crystal  symmetry  case  method  remark  defect formation enthalpy ΔHf [eV]
ordered In₀.₅Ga₀.₂₅Al₀.₂₅Te  I-42m  neutral gallium interstitial, 32-atom cell, from the pure elements  N12  doubtful: it includes the strain energy of another functional's geometry  1.13
BaZn3Ga  I4mm  neutral Zn interstitial, 25-atom cell, from the pure elements  r2SCAN+SOC  doubtful: it includes the strain energy of another functional's geometry  0.92
Ga2AlN2P  Imm2  neutral Al vacancy, 30-atom cell, from the pure elements  DFT (r2SCAN)  -  3.83
BeO (beryllia)  Pm-3n  neutral vacancy on the beryllium sublattice, 48-atom cell, O-rich  hybrid DFT (HSE06)  -  3.38
Y₂CuCo₃Ge₄  P-4m2  neutral vacancy on the cobalt sublattice (5-fold site), 30-atom cell, from the pure elements  DFT (r2SCAN)  doubtful  0.16
Hf₂Nb₄CN₅  P3m1  neutral vacancy on the nitrogen sublattice (site 4 of 5), 48-atom cell, from the pure elements  DFT-PBEsol  -  3.03
W6PCl17  Imm2  neutral Cl vacancy (site 2 of 8), 24-atom cell, from the pure elements  DFT (r2SCAN)  doubtful: it includes the strain energy of another functional's geometry  2.91
NaLa₂FeO₆  R-3  neutral hydrogen interstitial, 30-atom cell, from the pure elements  DFT-PBEsol  -  -0.50
HgZn3SSe3  P1  neutral S-on-Se antisite (next to 1 Hg and 3 Zn), 32-atom cell, from the pure elements  DFT (r2SCAN)  -  -0.14
NaAuPbTe₂  P-1  neutral vacancy on the sodium sublattice, 30-atom cell, from the pure elements  PET-OMAD-S (machine-learned potential)  -  1.87
Mg₂Pb₅Se₇  P-1  neutral magnesium interstitial, 28-atom cell, from the pure elements  DFT-PBEsol  -  1.02
Sc₂ZrAl₅  I4/mmm  neutral vacancy on the zirconium sublattice, 32-atom cell, from the pure elements  DFT-PBEsol  doubtful: it relaxed to a cell whose proportions differ from the given one's by over 8%  3.00
MnFe₆Co  I4/mmm  neutral vacancy on the iron sublattice (next to 2 Co, 4 Fe and 2 Mn), 32-atom cell, from the pure elements  SevenNet-l3i5 (machine-learned potential)  doubtful: it relaxed to a cell whose proportions differ from the given one's by over 8%  1.24
VTa₂NbC₄  R3m  neutral vacancy on the niobium sublattice, 32-atom cell, from the pure elements  AM05  doubtful: it includes the strain energy of another functional's geometry  5.20
Au₅Ag₄In₃  Cm  neutral vacancy on the indium sublattice (next to 3 Ag, 5 Au and 4 In), 36-atom cell, from the pure elements  BLYP  doubtful: it includes the strain energy of another functional's geometry  -0.56
Ru₄Zn₂GaGe  P4/mmm  neutral germanium on the ruthenium site, 32-atom cell, from the pure elements  optB88-vdW  doubtful: it includes the strain energy of another functional's geometry  1.03
HgGa₂Se₂Te₂  C2  neutral vacancy on the selenium sublattice, 35-atom cell, from the pure elements  hybrid DFT (HSE06)  -  2.34
Rb₂ReFCl₅  I4mm  neutral vacancy on the fluorine sublattice, 36-atom cell, from the pure elements  DFT (r2SCAN)  -  4.58
VTa3NbC5  R3m  neutral V-on-Nb antisite, 40-atom cell, from the pure elements  DFT (r2SCAN)  -  0.42
Hf6PtBi  Pm-3  neutral Bi vacancy, 32-atom cell, from the pure elements  MS1  doubtful: it includes the strain energy of another functional's geometry  3.65
Pt₂AgSe₃  P-3m1  neutral silver on the platinum site (6-fold site), 36-atom cell, from the pure elements  hybrid DFT (HSE06)  doubtful: it includes the strain energy of another functional's geometry  1.84
Mg₂YPd₄Sn  R-3m  neutral vacancy on the magnesium sublattice, 32-atom cell, from the pure elements  DFT (r2SCAN)  -  1.67
CdZn₅S₆  Cm  neutral vacancy on the sulfur sublattice (site 5 of 6), 24-atom cell, from the pure elements  MACE-MPA-0 (machine-learned potential)  -  3.21
Zr₈ZnN₄  P-1  neutral zinc interstitial, 26-atom cell, from the pure elements  BLYP  doubtful: it includes the strain energy of another functional's geometry  1.83
ZrRh₃Ge₂  P6₃/mmc  neutral vacancy on the rhodium sublattice (11-fold site), 36-atom cell, from the pure elements  SevenNet-l3i5 (machine-learned potential)  -  1.47
LiTlZnSe₂  C2/m  neutral zinc on the thallium site, 30-atom cell, from the pure elements  hybrid DFT (HSE06)  doubtful: it includes the strain energy of another functional's geometry  1.63
Zn₃Ga₃Al  R-3  neutral vacancy on the aluminum sublattice, 28-atom cell, from the pure elements  SevenNet-0 (machine-learned potential)  -  0.10
Mg₃Hf₃Zr  P6₃/m  neutral zirconium on the magnesium site, 28-atom cell, from the pure elements  DFT-PBEsol  -  -0.08
Au₉Ag₂Sn  P4/mmm  neutral tin on the silver site, 24-atom cell, from the pure elements  hybrid DFT (HSE06)  doubtful: it includes the strain energy of another functional's geometry  0.05
TiMoB₄  P6/mmm  neutral vacancy on the molybdenum sublattice, 24-atom cell, from the pure elements  DFT-PBEsol  -  1.19
MgLa2Sn9  P4/mmm  neutral Mg-on-Sn antisite (site 2 of 4), 24-atom cell, from the pure elements  DFT (r2SCAN)  -  0.06
In3AlN2P2  Amm2  neutral N vacancy (next to 4 In), 32-atom cell, from the pure elements  hybrid DFT (HSE06)  doubtful: it includes the strain energy of another functional's geometry  0.66